First-principles data

Task: estimate the r2SCAN+rVV10 result for the band of the bend of CH bonded to two C and Hf (mixed with the C-C stretch of CH bonded to two C and Hf; the 4th highest in wavenumber of 6 such; 4 modes per cell) at the reacting site after the step O-H* + HfCp2Me2 → O-Hf(C5H5)2Me* + CH4 on hydroxylated α-cristobalite SiO2(101) (single silanols, 4.9 OH/nm²) (cell area 1.6 nm²) (remark: such values missed their lab check in r2SCAN+rVV10; the product may have lower forms).
Answer: harmonic vibrational frequency (intensity-weighted average) 1036 1/cm and harmonic wavenumber ν̃ of the deuterated analogue (D instead of H) 787 1/cm